formula; space group; system; method; remark; result; experiment
laitakarite (Bi4Se3); R-3m; neutral Bi vacancy (next to 3 Bi and 3 Se), under +0.8% of biaxial strain in the (0001) plane, 28-atom cell, Bi-rich; optB88-vdW; doubtful: it includes the strain energy of another functional's geometry; defect formation energy 1.1 eV; -
fcc gold; -; (111)-oriented surface, 21.6 Å thick; LDA; -; density of states within about 0.2 eV of the Fermi level 0.312 states/eV per atom; -
rock-salt BaO; Fm-3m; (001) surface, 5.5 Å film; HSE06@PBE; -; calculated smallest direct gap 3.326 eV; bulk BaO (NaCl type, Fm-3m): smallest direct gap 3.98 eV (single crystal, 2 K, direct gap at X point)
InGaS3; R3c; -; r2SCAN; doubtful: it includes the strain energy of another functional's geometry; energy of formation -0.7 eV per atom; -
CdZn3S2Se2; Cmm2; neutral vacancy on the Zn sublattice (site 2 of 2), 32-site supercell; RPBE; doubtful: the moment doesn't fit the electron count, so bands are partly filled on this k-mesh; "net spin moment of the cell 0.888 μB; largest spin moment on one atom 0.265 μB"; -
Co3Ir; P63/mmc; -; r2SCAN+rVV10; -; net moment 1.6 μB per atom; -
gallium phosphide; -; (11-20) film, around 8 Å in thickness; HSE06@PBE; -; calculated smallest direct gap 2.649 eV; -
tellurium; Pm-3m; (001)-oriented surface, 9.6 Å thick; PBE; -; surface energy 0.1 J/m²; -
Ga2AlNP2; Imm2; -; revPBE; -; calculated band gap 0.5 eV; -
Ti4CN3; P4/mmm; -; PET-OMat-S (machine-learned potential); -; volume 10 Å³ per atom; -
rock-salt silver chloride; Fm-3m; (001)-oriented surface, 5.5 Å thick; r2SCAN; -; surface energy 0.2 J/m²; -
Ga2Al2N2AsP; P2; C substitutional on P, 1/4 substitution; r2SCAN; doubtful; density of states within about 0.4 eV of the Fermi level 0.147 states/eV per atom; -
ordered Sn0.625Ge0.375; P-43m; As substitutional on Ge, 1/12 substitution; r2SCAN; -; "lattice constant a 6.261 Å; mean distance from the doped site to its 4 nearest neighbours 2.736 Å; change in volume per atom 0.892 %"; -
theta-alumina; -; N substitutional on O (site 2 of 3), 1/18 substitution; PBEsol; -; substitution energy 5.1 eV; -
β-FeP4; C2/c; -; SevenNet-0 (machine-learned potential); -; energy of formation -0.4 eV per atom; -
diniobium nitride; P-3m1; Ti substitutional on Nb, 1/18 substitution; PBE; -; "lattice constant a 3.128 Å; lattice constant c 4.847 Å; mean distance from the doped site to its 3 nearest neighbours 2.110 Å; change in volume per atom -0.476 %"; -
Sr5ZrTi4O15; R-3m; neutral vacancy on the Ti sublattice (site 1 of 2), 25-site supercell; PBE; -; "net spin moment of the cell 4 μB; largest spin moment on one atom 0.513 μB"; -
half-Heusler lithium zinc nitride; -; (110)-oriented surface, 8.6 Å thick; PBEsol; -; electron affinity 3.2 eV; -
PtNi2CuAl6; P3m1; (11-20)-oriented surface, 6.1 Å thick; PET-OMat-S (machine-learned potential); -; surface energy 1.4 J/m²; -
InAl3As4; Cm; (010) surface, 4.1 Å film; r2SCAN; -; ionization potential 5.9 eV; -
PtPdNi2; Pmmm; (110)-oriented surface, 4.3 Å thick; MACE-MPA-0 (machine-learned potential); -; surface energy 1.6 J/m²; -
GeGa2Sb2Te7; P3m1; Pb substitutional on Ga (site 1 of 2), 1/8 substitution; WC; -; density of states within about 0.4 eV of the Fermi level 0.424 states/eV per atom; -
BiSbSTe2; R3m; -; PBE+D3(BJ); -; mean electron mass 0.18 electron masses; -
strontium hydride bromide; P4/nmm; -; GLLB-SC; -; mean electron mass 0.55 electron masses; -
cesium oxide; Pnnm; (001)-oriented surface, 4.2 Å thick; PBEsol; -; surface energy 0.1 J/m²; -
CaSn; Cmcm; (010) surface, 11.3 Å film; PBEsol; -; work function 2.5 eV; -
B2 CoFe; Pm-3m; (110)-oriented surface, 15.8 Å thick; PBE; -; work function 4.6 eV; -
ordered NiGe0.25Si0.75; Pm; -; LDA; -; density of states within about 0.4 eV of the Fermi level 0.280 states/eV per atom; -
aluminum nitride; P-6m2; -; rVV10; -; elastic constant C44 24.01 GPa; -
Cu3In2AlO6; C2/m; (010)-oriented surface, 4.8 Å thick; LDA; -; calculated smallest direct gap 0.372 eV; -
Cd2HgS2Se; P3m1; Al substitutional on Hg, 1/4 substitution; PBE; doubtful; substitution energy -1.3 eV; -
PbSiGe2; P-4m2; As substituting for Ge, 1 in 16; LDA; -; density of states within about 0.4 eV of the Fermi level 0.147 states/eV per atom; -